Calculated properties

When a Ga atom (bonded to 4 O; 3.05 Å from the defect) at an O vacancy (charge +2; the missing O was bonded to 2 In and 2 Zn; nearest metals Zn at 1.6 Å, Zn at 1.9 Å, In at 2.5 Å, In at 2.6 Å and Ga at 3.0 Å) in InGaZnO4 quenched into the amorphous state at 270 K ps⁻¹ is calculated with DFT-r2SCAN (remark: such values missed their lab check; a learned potential made the glass; includes a lasting rearrangement of the glass), the nuclear quadrupole coupling constant C_Q of ⁷¹Ga is 12.6 MHz and the electric field gradient asymmetry parameter is 0.85.